First-principles data

We ran transition-state theory on optB88-vdW//r2SCAN+rVV10 (no better than guessing on published processes) on the initial uptake of MoCl5 with no inhibitor on bare Mo(110) versus amorphous SiO2 with 4.1 OH per nm² (precursor at 10 Pa) (remark: r2SCAN+rVV10 missed its lab check on sticking probabilities; first steps on ideal surfaces, not a film's selectivity; one patch of a glass that a learned potential made; the slab has a lower form; this approach missed its lab check on selectivity; uptake on Mo(110) may be too high; uptake on SiO2 may be too low) and found that its log10 of the ratio of the uptake rate on Mo(110) to that on SiO2 at 250 °C is 0.0, its log10 of the ratio of the uptake rate on Mo(110) to that on SiO2 at 400 °C is 0.4 and its log10 of the ratio of the uptake rate on Mo(110) to that on SiO2 at 550 °C is 1.0.